r2SCAN+rVV10 run on monolayer MoS2 with an adsorbed Ir_2 cluster, lowest form found, unreacted with the surface (remark: this method missed its lab check; rests on an intact structure that is metastable against reacting with the surface) finished: binding energy per atom against isolated adatoms (positive if bound) = 0.60 eV, energy to detach one atom as an isolated adatom = 1.21 eV, energy per atom relative to the bulk metal = 3.78 eV, binding energy per atom against free atoms (positive if bound) = 3.79 eV
PBEsol run on a 6-atom W cluster on α-cristobalite SiO2(101) with 4.9 NH2 per nm², lowest form found, unreacted with the surface (remark: the same calculation in r2SCAN+rVV10 missed its lab check; may include a change of the surface itself; rests on an intact structure that is metastable against reacting with the surface; the surface is metastable, as it has a lower form) finished: binding energy per atom against isolated adatoms (positive if bound) = 4.43 eV, energy to detach one atom as an isolated adatom = 5.68 eV, energy per atom relative to the bulk metal = 3.45 eV, binding energy per atom against free atoms (positive if bound) = 5.70 eV, energy to split into adsorbed clusters of 4 and 2 atoms = 6.20 eV, energy to split into adsorbed clusters of 3 and 3 atoms = 6.90 eV
PBEsol run on Ni_6/θ-TaN(0001)-Ta (clean surface, Ta-terminated), lowest form found, unreacted with the surface (remark: the same calculation in r2SCAN+rVV10 missed its lab check) finished: binding energy per atom against isolated adatoms (positive if bound) = 0.17 eV, energy to detach one atom as an isolated adatom = 0.42 eV, energy per atom relative to the bulk metal = -0.36 eV, binding energy per atom against free atoms (positive if bound) = 5.82 eV, energy to split into adsorbed clusters of 4 and 2 atoms = 0.68 eV, energy to split into adsorbed clusters of 3 and 3 atoms = 0.62 eV
PBEsol run on Ag_4 cluster on the bare WC(0001) surface with W as the outermost layer, lowest form found, unreacted with the surface (remark: the same calculation in r2SCAN+rVV10 missed its lab check; a larger cell may hold a lower, longer shape) finished: binding energy per atom against isolated adatoms (positive if bound) = 0.10 eV, energy to detach one atom as an isolated adatom = 0.20 eV, energy per atom relative to the bulk metal = -0.03 eV, binding energy per atom against free atoms (positive if bound) = 3.12 eV, energy to split into adsorbed clusters of 2 and 2 atoms = 0.45 eV
PBEsol run on monolayer WS2 with an adsorbed Ni_3 cluster, lowest form found, unreacted with the surface (remark: the same calculation in r2SCAN+rVV10 missed its lab check) finished: binding energy per atom against isolated adatoms (positive if bound) = 0.12 eV, energy to detach one atom as an isolated adatom = 0.25 eV, energy per atom relative to the bulk metal = 1.54 eV, binding energy per atom against free atoms (positive if bound) = 3.92 eV
r2SCAN+rVV10 run on Co_3 cluster on uncovered β-Si3N4(0001), lowest form found, unreacted with the surface (remark: this method missed its lab check; a much lower form may have been missed; the surface is metastable, as it has a lower form) finished: binding energy per atom against isolated adatoms (positive if bound) = -0.05 eV, energy to detach one atom as an isolated adatom = 0.26 eV, binding energy per atom against free atoms (positive if bound) = 4.55 eV
r2SCAN+rVV10 run on cluster of 5 W atoms on the bare monoclinic HfO2(-111) surface, lowest form found, unreacted with the surface (remark: this method missed its lab check; rests on an intact structure that is metastable against reacting with the surface) finished: binding energy per atom against isolated adatoms (positive if bound) = 3.02 eV, energy to detach one atom as an isolated adatom = 3.75 eV, energy per atom relative to the bulk metal = 3.06 eV, binding energy per atom against free atoms (positive if bound) = 5.30 eV, energy to split into adsorbed clusters of 3 and 2 atoms = 4.95 eV
PBEsol run on 6-atom Ru cluster on CH3-terminated Si(111), with one CH3 per top-layer Si atom, lowest form found, unreacted with the surface (remark: the same calculation in r2SCAN+rVV10 missed its lab check; may include a change of the surface itself; an atom lies within the surface; includes the cost of raising sunken adatoms to the surface) finished: binding energy per atom against isolated adatoms (positive if bound) = -1.73 eV, energy to detach one atom as an isolated adatom = -0.64 eV